crystal & symmetry & case & theory & remark & result \\
\hline
α-cristobalite SiO2(101) with 4.9 single Si-OH groups per nm² & - & reaction O-WF5* + GeH4 → O-WHF4* + GeH3F (ligand swap with a co-reactant; following O-H* + WF6 → O-WF5* + HF; the grafted W is bonded to one O of the surface), periodic surface cell, 1.63 nm² & ωB97M-V//r²SCAN+rVV10 & not checked against measurements & binding energy before reaction (negative if bound) -0.29 eV; E_rxn (separated products vs. separated reactants) 1.15 eV; E(separated products, best site found) − E(separated reactants) 0.99 eV; E_rxn with the gaseous product still adsorbed, relative to the separated reactants 0.35 eV; energy of desorption of the gaseous product 0.80 eV \\
amorphous InGaZnO4 quenched at 3 K/ps & - & O atom (bonded to 2 In and 1 Ga; to 1 In and 1 Ga without the defect; 2.91 Å from the defect) at an O vacancy holding two H (charge +2; as one H on metal and a hydroxyl; the missing O was bonded to 2 In, 1 Ga and 1 Zn; nearest metals Ga at 1.9 Å, Zn at 2.1 Å, In at 2.3 Å, In at 2.5 Å and Zn at 3.3 Å) & r²SCAN & not checked against measurements; a learned potential made the glass; without the cell's charged background, about 0.2 eV higher per unit of positive charge; with the core hole its sign may differ & initial-state O 1s core-level shift (CLS) from the mean O binding energy in the defect-free film 0.12 eV; O 1s binding energy shift in the initial-state approximation, relative to the same atom without the defect 0.77 eV \\
CH3C(CH)OH* dissociation to CH3C(C)OH* + H* at the (0001) surface of ruthenium & - & - & optB88-vdW//rev-vdW-DF2 & the same calculation in rev-vdW-DF2 missed its lab check & forward activation barrier from the adsorbed reactant 0.24 eV \\
silicon & Fd-3m & Bi dopant on the Si lattice site at the Shockley partial with 90° between its line and Burgers vector, Burgers vector 1/6⟨112⟩, line along ⟨110⟩, glide plane (111), core structure: glide set, with the double-period reconstruction, one defect per 15.4 Å of line & r²SCAN & this method missed its lab check & defect–dislocation binding energy at E_F = E_V + 0.07 eV, positive for attraction 0.49 eV; defect–dislocation binding energy at E_F = E_V + 0.59 eV, positive for attraction 0.49 eV \\